Calculations on Y3Fe4Si6 (space group Cmmm) (double counting: fixed, bands: r2scan, kelvin: 600) with r2SCAN+DMFT at 600 K with a fixed double counting yield a magnetic ions' share of the states at the poorer edge of the gap by DMFT, taken as 0 if there is no gap or a wide band sets it of 0.00 %.
Calculations on RbKAgO(NO₃) (space group No. 2) with r2SCAN yield a calculated band gap of 1.11 eV.
With r2SCAN, we obtain for BaCo4N2 (space group I-4m2) a volume of 18.2 Å³/atom.
Calculations on MgV₂Se₃ (space group No. 194) with r2SCAN+rVV10 yield a bulk modulus of 81 GPa.
With r2SCAN, we obtain for Ga₂Ge₇ (space group No. 36) a density of 5.27 g/cm³, an energy above competing phases of 48 meV/atom, a cohesive energy of 3.60 eV/atom and a states at Fermi level of 0.24 per eV per atom.
With r2SCAN+U, we obtain for NiSnO3 (space group R-3) a largest atomic moment of 1.71 μB, a magnetisation of 0.00 T and a lead of parallel spins over the best other order of -2 meV per magnetic atom.
With PBEsol, we obtain for TlCu₃Ti₂S₅ (space group No. 11) a volume of 16.6 Å³/atom.
Calculations on Zn₂SiO₄(010) surface (space group No. 74) with r2SCAN yield a surface energy of 1.10 J/m2.
With r2SCAN, we obtain for NbO₂F (space group No. 9) a net moment of 0.00 μB/atom.
With r2SCAN+rVV10, we obtain for SnSi₂O₅ (space group No. 2) a volume of 13.9 Å³/atom.
With r2SCAN+rVV10, we obtain for Tm2GeTe4 (space group Fd-3m) (remark: 4f moments left out) a net moment of 0.00 μB/atom.
In experiments on Co0.25Ni0.75 (alloy, fcc, Fm-3m), the saturation moment per atom is 0.876 μB (298 K). Calculations on L12 CoNi₃ (space group No. 221) with r2SCAN yield a net moment of 1.04 μB/atom.
Calculations on BeMoN₂ (space group No. 186) with AFQMC on cohesion (against r2SCAN) yield a correction by AFQMC to the cohesive energy of 0.19 eV per atom.
With r2SCAN, we obtain for CuGaO₃ (space group No. 12) an energy of formation of -1.25 eV/atom.
With derived from DFT (r2SCAN), we obtain for InAl(OH)₂F₄ (space group No. 74) a band gap of the r2SCAN run from which G0W0 starts of 4.53 eV.
With r2SCAN, we obtain for Ti₂Pd₂In(210) surface (space group No. 127) a work function of 4.34 eV.
Calculations on VCu₃P₂ (space group No. 12) with PET-OMat, harmonic, on a structure that the potential relaxed and DFT didn't yield a lowest optical phonon at Γ (negative if imaginary) by a learned potential of 15 cm⁻¹, a highest phonon at Γ without the LO shift by a learned potential of 432 cm⁻¹, a lowest phonon among the waves that double the cell (negative if imaginary) by a learned potential of -23 cm⁻¹, a most imaginary phonon (negative, or 0 if there is none) by a learned potential of -23 cm⁻¹ and a top of the phonon spectrum by a learned potential of 436 cm⁻¹.
With r2SCAN+rVV10, we obtain for Ti2AsF (space group P21/m) an energy of formation of -1.82 eV/atom.
When CdSnAs2 (I-42d) is measured, the formation enthalpy is -60.7 kJ/mol. Calculations on chalcopyrite CdSnAs2 (space group I-42d) with r2SCAN+rVV10 yield an energy of formation of -0.18 eV/atom.
With r2SCAN+rVV10, we obtain for Cu₂Hg₂SiSe₅ (space group No. 5) a net moment of 0.00 μB/atom.
With r2SCAN, we obtain for Ni₂Pd₆Te (space group No. 12) a net moment of 0.00 μB/atom.
With r2SCAN, we obtain for CaBi₂ZrS₆ (space group No. 5) a density of 4.63 g/cm³, an energy above competing phases of 50 meV/atom and a cohesive energy of 4.20 eV/atom.
Calculations on Ga₂Ti₇O₆ (space group No. 12) with r2SCAN yield a volume of 11.8 Å³/atom.
Calculations on Fe3Co2 (space group I4/mmm) with r2SCAN yield a bulk modulus of 196 GPa.